Computed values

We ran r2SCAN+rVV10 on the (20-1) surface of Mg(ClO4)2·2H2O in C2/m (ending in 2 H over O, from the bulk band edges) and found that its ionization potential is 8.16 eV.

We ran HSE06 hybrid DFT on the (0001) surface of GeAsTe3 in P-31m (ending in 3 Te over Ge, from the bulk band edges) and found that its ionization potential is 4.92 eV.

When InSe(010) surface in Pnnm, no. 58 (Se-terminated, with In beneath, from the bulk band edges) is calculated with HSE06 hybrid DFT, the ionization potential is 6.32 eV.

When BaPb2(CO3)2F2(10-11) surface in R-3m, no. 166 (Pb-terminated, with O (out of 3 O), F, C, 2 O (out of 3 O) and Ba beneath, from the bulk band edges) is calculated with r2SCAN+rVV10, the ionization potential is 5.66 eV.

When Ba3F8(010) surface in Cm, no. 8 (terminated by a half-occupied layer of BaF2, with F beneath, from the bulk band edges) is calculated with HSE06 hybrid DFT, the ionization potential is 8.19 eV.

When the (100) surface of Mg6SiO8 in Fm-3m (ending in Mg2SiO4 over O, from the bulk band edges) is calculated with HSE06 hybrid DFT, the ionization potential is 6.98 eV.

When Cu3VTeS3(0001) surface in R3m, no. 160 (terminated by 3 Cu, with 3 S beneath, from the bulk band edges) is calculated with HSE06 hybrid DFT, the ionization potential is 6.22 eV.

We ran r2SCAN+rVV10 on ordered CdTe0.5Se0.5(01-18) surface in R3m, no. 160 (Cd2TeSe-terminated, with Cd2TeSe beneath, from the bulk band edges) and found that its ionization potential is 5.49 eV.

When La3InO6(010) surface in Cmc2_1, no. 36 (terminated by 2 O, with O and In beneath, from the bulk band edges) is calculated with HSE06 hybrid DFT, the ionization potential is 6.90 eV.

When the (001) surface of AgMoO2(PO4) in P2_1/c, no. 14 (terminated by Ag (out of AgO2), with a half-occupied layer of O, O, 2 O (out of AgO2) and AgMo2OP beneath, from the bulk band edges) is calculated with HSE06 hybrid DFT, the ionization potential is 7.51 eV.

We ran r2SCAN meta-GGA on SrTi(PO4)2(100) surface in C2/c, no. 15 (terminated by a half-occupied layer of Sr, with O beneath, from the bulk band edges) and found that its ionization potential is 4.88 eV.

When Ba2BiInS5(010) surface in Cmc2_1, no. 36 (S-terminated, with S beneath, from the bulk band edges) is calculated with HSE06 hybrid DFT, the ionization potential is 6.33 eV.